First-principles data

Formula	Symmetry	Case	Theory	Remark	Result
monoclinic Mo3S2Se4	Cm, no. 8	sheet, 2 monolayers	DFT-r2SCAN	-	directional harmonic mean hole mass ⟨1/mh*⟩⁻¹ 1.203 m_0
trigonal Zr2Sn2PtS10	P-3m1, no. 164	neutral S vacancy (site 2 of 5), supercell of 45 atoms	DD-RSH-CAM	-	computed largest spacing between adjacent energy levels near the Fermi level 0.510 eV; computed E_LUMO − E_HOMO 0.510 eV
tetragonal Cs2NiBr5	I4mm, no. 107	(100) facet, film thickness 7.5 Å	r2SCAN+rVV10	-	electron affinity (EA) 5.58 eV
BeSnSb2	-	(110) film, thickness ≈ 11 Å, indices referred to the ordered cell, Bi substituted for the outermost Sb	DFT-PBEsol	-	work function Φ 4.28 eV
rhombohedral Nb2Co3Cu	R-3m, no. 166	neutral Co vacancy, supercell of 24 atoms	DFT-r2SCAN	-	mean radial shift ⟨Δr⟩ of the defect's first neighbours (negative if inward) -0.092 Å; largest host-atom relaxation distance 0.114 Å
cubic HfIrCoIn	F-43m, no. 216	-	TASK	-	net spin moment 0.27 μB/atom
cubic Mn2RuSn	F-43m, no. 216	(110) facet, film thickness 8.6 Å	DFT (LDA)	doubtful	computed energy band gap 0.00 eV
B2 VRu	Pm-3m	Mn substituting for V, 12.5% Mn	PBEsol+DMFT	-	largest long-lived d-shell local moment in the paramagnetic state 3.728 μB; maximum instantaneous local moment of a d shell 3.868 μB
Ta2VO6	P-31m	(11-20) surface, 5.2 Å film	DFT-HSE06	doubtful: it includes the strain energy of another functional's geometry	surface energy σ 1.38 J/m2
tetragonal VCr2Mn3	P4/mmm, no. 123	-	DFT-HSE06	-	computed energy band gap 0.00 eV
monoclinic CaMg3Mo4O16	C2, no. 5	-	DFT (LDA)	doubtful: it includes the strain energy of another functional's geometry	formation energy per atom -2.70 eV atom⁻¹
cubic CaYAuGe	F-43m, no. 216	(110) facet, film thickness 7.5 Å	DFT (LDA)	doubtful	density of states N(E) averaged over approximately EF ± 0.2 eV 0.261 states/eV per atom
rhombohedral Ca2LuSbO6	R-3, no. 148	-	DFT-PBEsol	-	formation energy per atom -2.74 eV atom⁻¹
BaCuGe3	I4mm	(100) surface, 6.8 Å film	DFT-HSE06	-	computed energy band gap 0.00 eV
tetragonal Ca4Sb2S	I-42d, no. 122	neutral Ca interstitial, supercell of 28 atoms	MS1	-	largest local spin magnetic moment μ_spin 0.155 μB
orthorhombic MgGa	Cmcm, no. 63	(010) facet, film thickness 9.8 Å	DFT-PBEsol	-	work function Φ 3.70 eV
trigonal ordered HgS0.75Se0.25	P3m1, no. 156	neutral S vacancy (site 1 of 6), 48-atom supercell, referenced to the pure elements	DFT-PBEsol	-	formation energy E_f 1.38 eV
triclinic Ga7P3AsSb3	P1, no. 1	neutral P vacancy (site 1 of 3), supercell of 42 atoms	DFT (LDA)	-	computed E_LUMO − E_HOMO 0.000 eV
monoclinic Rb4Au2O	C2/m, no. 12	neutral Rb vacancy (16-fold site), 35-atom supercell, referenced to the pure elements	optB88-vdW	doubtful: it includes the strain energy of another functional's geometry	formation energy E_f 2.75 eV
Pd3Cu13	Amm2	neutral Pd-on-Cu antisite (site 3 of 7), 32-atom cell	DFT-r2SCAN	-	density of states N(E) averaged over approximately EF ± 0.4 eV 0.307 states/eV per atom
tetragonal Mg2Hf2Ti	I4/mmm, no. 139	-	DFT-HSE06	-	computed energy band gap 0.00 eV
monoclinic CrRu2	C2/m, no. 12	(001) facet, film thickness 18.1 Å	BEEF-vdW	-	density of states N(E) averaged over approximately EF ± 0.2 eV 1.110 states/eV per atom; DOS spin polarization near EF 5.09 %; largest local spin magnetic moment μ_spin 2.040 μB
La2Rh2Zn	C2/c	-	rVV10	-	computed energy band gap 0.00 eV
cubic BaSrMgIn	F-43m, no. 216	(110) facet, film thickness 5.8 Å	DFT-HSE06	-	density of states N(E) averaged over approximately EF ± 0.2 eV 0.770 states/eV per atom
orthorhombic ordered In0.6Al0.4As0.8Sb0.2	Imm2, no. 44	-	DFT-HSE06	-	formation energy per atom -0.39 eV atom⁻¹
monoclinic FePt3Au2	C2/m, no. 12	-	DFT-r2SCAN	-	volumetric mass density 18.33 g/cm³; avg. NN distance rNN 2.724 Å; unit-cell edge length a 12.06 Å; length of lattice vector b 2.817 Å; unit cell dimension c 5.680 Å; conventional unit-cell parameter β 103.6 degrees
cubic ordered CrFe2Al0.25Ga0.75	P-43m, no. 215	-	DFT-r2SCAN	-	density of states N(E) averaged over approximately EF ± 0.4 eV 0.850 states/eV per atom; DOS spin polarization near EF 22.47 %; largest local spin magnetic moment μ_spin 2.770 μB; mixing enthalpy with respect to F-43m CrFe2Al and F-43m CrFe2Ga -0.880 meV atom⁻¹
Cu2O	Pn-3m	Na substituting for Cu, 1 in 16	MS1	doubtful: it includes the strain energy of another functional's geometry	energy of substitution -1.51 eV
orthorhombic ordered SnS0.5Te0.5	Pmc21, no. 26	-	DFT-PBEsol	-	formation energy per atom -0.33 eV atom⁻¹
monoclinic AgCuNiSn	P21/m, no. 11	(010) facet, film thickness 8.6 Å	DFT (LDA)	-	density of states N(E) averaged over approximately EF ± 0.2 eV 0.470 states/eV per atom
zinc-blende ZnS	F-43m, no. 216	Ir-on-Zn substitution, sublattice concentration 1/16	vdW-DF	-	total spin moment ms of the cell 3 μB; largest local spin magnetic moment μ_spin 1.775 μB
tetragonal PbSe2	I4/mcm, no. 140	Ti-on-Pb substitution, sublattice concentration 1/8	DFT-HSE06	-	computed largest spacing between adjacent energy levels near the Fermi level 0.335 eV; computed E_LUMO − E_HOMO 0.000 eV